Calculated properties

Formula	System	Functional	Remark	Result
amorphous Hf33Al29La25Zr13 oxide	-	r2SCAN+rVV10	a learned potential made the glass	average Born effective charge of Al 2.84 e; average Born effective charge of Hf 4.70 e; average Born effective charge of La 4.19 e; average Born effective charge of O -2.34 e; average Born effective charge of Zr 4.78 e
amorphous Ta60Hf40 oxide	-	r2SCAN+rVV10	a learned potential made the glass	harmonic specific heat at 500 K 0.335 kJ/(kg K); harmonic specific heat at 600 K 0.347 kJ/(kg K)
silicon boron oxynitride glass (B/(Si+B) = 0.13, N/(N+O) = 0.31)	-	r2SCAN+rVV10	a learned potential made the glass; the cells have voids	average Born effective charge of B 1.98 e; average Born effective charge of N -2.01 e; average Born effective charge of O -1.73 e; average Born effective charge of Si 3.19 e
amorphous Zr51La26Ti12Si11 oxide	-	r2SCAN+rVV10	a learned potential made the glass	harmonic specific heat at 500 K 0.523 kJ/(kg K); harmonic specific heat at 600 K 0.541 kJ/(kg K)
O-Nb glass (28.6 at.% Nb, balance O)	Ru_{Nb}, mean value for the sites sampled	r2SCAN	the same calculation in HSE06 failed its lab check; a learned potential made the glass	transition level ε(+1/0) measured from the VBM 1.31 eV; transition level ε(0/−1) measured from the VBM 2.04 eV; transition level ε(−1/−2) measured from the VBM 2.53 eV; transition level ε(−2/−3) measured from the VBM 2.80 eV; transition level ε(0/−2) measured from the VBM 2.29 eV
SiN glass (atomic ratio Si:N = 42.9:57.1)	Pb_{Si}	HSE06	this method missed its lab check in oxides; a learned potential made the glass; only 2 of 6 sites gave a value	spread (1σ) across sites of the vertical defect level above Ev for charge +1 to 0 0.54 eV
amorphous Si40B33Al27 oxide	-	r2SCAN+rVV10	a learned potential made the glass	dens. 2.195 g cm⁻³; Young's modulus 57.398 GPa; mean coordination of the cations 3.727; mean bond distance 1.598 Å; formation energy E_f -2.853 eV/atom
Sn0.63Ga0.32Zn0.05O1.79 glass	-	r2SCAN+rVV10	a learned potential made the glass	dens. 6.266 g cm⁻³; Young's modulus 133.829 GPa; mean coordination of the cations 5.491; mean bond distance 2.022 Å; formation energy E_f -1.811 eV/atom
Ta0.62Hf0.17Ge0.11Si0.1O2.31 glass	-	r2SCAN+rVV10	a learned potential made the glass	harmonic specific heat at 100 K 0.135 kJ/(kg K); harmonic specific heat at 150 K 0.198 kJ/(kg K); harmonic specific heat at 200 K 0.247 kJ/(kg K); harmonic specific heat at 250 K 0.284 kJ/(kg K); harmonic specific heat at 300 K 0.314 kJ/(kg K); harmonic specific heat at 400 K 0.353 kJ/(kg K)
glassy W0.59Mo0.31B0.1	-	r2SCAN	a learned potential made the glass; some cells are partly ordered	harmonic specific heat at 100 K 0.111 kJ/(kg K); harmonic specific heat at 150 K 0.137 kJ/(kg K); harmonic specific heat at 200 K 0.151 kJ/(kg K); harmonic specific heat at 250 K 0.159 kJ/(kg K); harmonic specific heat at 300 K 0.164 kJ/(kg K); harmonic specific heat at 400 K 0.170 kJ/(kg K)
amorphous Ti53Ta30Al17 oxide	-	r2SCAN+rVV10	a learned potential made the glass; this method failed its lab check; its conductivities tend to be low	AF thermal conductivity at 300 K 0.899 W/m-K; thermal diffusivity (300 K) 0.368 mm²/s
P0.11Se0.89 glass	-	r2SCAN+rVV10	a learned potential made the glass; this method failed its lab check; its conductivities tend to be low	AF thermal conductivity at 300 K 0.136 W/m-K; thermal diffusivity (300 K) 0.106 mm²/s